DFT results

Calculations on C10H14Cl4CoN4 (C2/c) with DFT-HSE06 yield a computed smallest direct band-gap energy E_g,dir of 4.11 eV.

With DFT-r2SCAN, we obtain for MoZn₃ intermetallic (Cmmm) an unscreened Drude plasma energy of 3.28 eV, an unscreened plasma energy (minimum over polarisation directions) of 2.90 eV, a lowest plasmon frequency of 14.50 eV, a solar-weighted absorptance of an optically thick sample of 45 %, a visible transmittance T_vis at a film thickness of 10 nm of 21 % and a hyperbolic bandwidth of 0.00 eV.

With r2SCAN+U+rVV10, we obtain for MoICl3 (Cc) an ω_p of 0.45 eV, an rms electron group velocity at E_F of 1.37 ×10⁵ m/s, a resistivity–mean free path product (ρλ) of 349 ×10⁻¹⁶ Ω m², a ħω_p,min of 0.37 eV, a maximum plasma energy ħω_p of 0.52 eV and a ρλ along the most favorable axis of 278 ×10⁻¹⁶ Ω m².

With DFT-r2SCAN, we obtain for Y₃Mg₃Zn₈ intermetallic (Immm) an ε′(633 nm) of -11 and an optical dielectric constant (imaginary part, 633 nm) of 15.

With DFT-r2SCAN, we obtain for LaOS (Cmce) a m_e* of 0.73 m_e.

Calculations on L12 Ga₃Ho with DFT-r2SCAN yield an average atomic basin volume of holmium from Bader analysis of 15.9 Å3 and an average atomic basin volume of gallium from Bader analysis of 19.7 Å3.

With r2SCAN+rVV10, we obtain for InNb₄Te₈ (indium niobium telluride) (Imm2) a total spin magnetic moment with spin-orbit coupling of 0.99 μB per formula unit.

Calculations on HgCr₂O₇ (mercury chromium oxide) (P3₂) with r2SCAN+rVV10 yield an elastic constant C11 of 49.8 GPa, an elastic constant C12 of 17.9 GPa, an elastic constant C13 of 20.9 GPa, an elastic constant C33 of 180 GPa, an elastic constant C44 of 5.9 GPa and an elastic constant C14 of 2.1 GPa.

Calculations on YK₂IO₆ (Fm3̄m) with DFT-r2SCAN yield a closest I–O contact distance of 1.88 Å, a closest Y–O contact distance of 2.23 Å and a closest K–O contact distance of 2.91 Å.

With DFT-r2SCAN, we obtain for Y₅SeS₅ (C2/m) a visible transmittance T_vis at a film thickness of 10 nm of 88 %, a hyperbolic bandwidth of 0.00 eV and a mean ε2 over 800–2500 nm (interband only, no Drude term) of 8.6.

With DFT-r2SCAN, we obtain for TiNiRhIn (I-4m2) an average atomic basin volume of titanium from Bader analysis of 10.0 Å3, an average atomic basin volume of nickel from Bader analysis of 14.2 Å3, an average atomic basin volume of rhodium from Bader analysis of 19.1 Å3 and an average atomic basin volume of indium from Bader analysis of 15.9 Å3.

With DFT-r2SCAN, we obtain for Y₃ZrAg₂ intermetallic (P4/mmm) an elastic constant C11 of 98.9 GPa, an elastic constant C12 of 47.0 GPa, an elastic constant C13 of 49.1 GPa, an elastic constant C33 of 97.1 GPa, an elastic constant C44 of 37.8 GPa and an elastic constant C66 of 29.3 GPa.

Calculations on BaSrCa₄ intermetallic (P2/m) with DFT-r2SCAN yield a magnetic moment per atom of 0.00 μ_B/atom.

Calculations on CuAl₂O₄ (copper aluminum oxide) (Fd3̄m) with DFT-r2SCAN yield a Cu-site V_zz of 27.7 ×10²¹ V/m², a Cu-site field-gradient asymmetry parameter of 0.00, a magnitude of the Cu quadrupole coupling constant of 148 MHz, a position of the highest-frequency peak in the copper NQR spectrum of 73.8 MHz, an Al-site V_zz of 1.22 ×10²¹ V/m² and an Al-site field-gradient asymmetry parameter of 0.92.

Calculations on Sc₂Rh₅Ir intermetallic (Pbam) with DFT-r2SCAN yield a N_3d(E_F) of Sc in states/(eV·Sc atom) of 0.42, a N_4d(E_F) of Rh in states/(eV·Rh atom) of 0.81 and a N_5d(E_F) of Ir in states/(eV·Ir atom) of 0.97.

Calculations on Cu2ZnSiSeS3 (Cm) with DFT-r2SCAN yield an energy separation ΔE to the next valence band of 0.01 eV.

Calculations on CuCs₂BrCl₆ (I4/mmm) with r2SCAN+rVV10 yield an elastic constant C11 of 31.0 GPa, an elastic constant C12 of 23.8 GPa, an elastic constant C13 of 4.5 GPa, an elastic constant C33 of 41.6 GPa, an elastic constant C44 of 5.5 GPa and an elastic constant C66 of 15.9 GPa.

Calculations on SrTcBr₆ (strontium technetium bromide) (C2/m) with DFT-HSE06 yield a computed smallest direct band-gap energy E_g,dir of 2.56 eV.

With r2SCAN+U, we obtain for Sr₃CoO₅ (strontium cobalt oxide) (I4/mcm) a largest spin magnetic moment in an atom-centered sphere of 2.94 μ_B.

Calculations on Cr₂P₃TeO₁₂ (Cc) with r2SCAN+U yield a hole effective mass at 13° from the normal to the ab plane of 7.7 m_e, a hole effective mass along b of 23 m_e and a hole effective mass at 13° from the a axis of 30 m_e.

With DFT-r2SCAN, we obtain for BaP₂TeO₈ (R32) a Te-site V_zz of -1.84 ×10²¹ V/m² and a Te-site field-gradient asymmetry parameter of 0.00.

With DFT-r2SCAN, we obtain for SrAuAl intermetallic (P6̄m2) a closest Au–Al contact distance of 2.60 Å and a closest Sr–Au contact distance of 3.41 Å.

With DFT-HSE06, we obtain for C₅H₅Br₂N₃ (Pbcn) a computed smallest direct band-gap energy E_g,dir of 3.68 eV and a computed E_g^SOC of 3.64 eV.

With DFT-r2SCAN, we obtain for ScAgGe (scandium silver germanide) (Pnma) a resistivity–mean free path product along the worst axis of 270 ×10⁻¹⁶ Ω m².